DFT results

When Zr4O4Te3S (I4mm) is calculated with HSE06+D3 (remark: doubtful: the cell and its end members may not have kept one structure), the energy of mixing from ZrOTe and ZrOS in the P4/nmm structure is 32.45 meV/atom. When Zr2O2TeS (Imma) is calculated with r2SCAN (remark: doubtful: it includes the strain energy of another functional's geometry), the energy of mixing from ZrOTe and ZrOS in the P4/nmm structure is 33.31 meV/atom.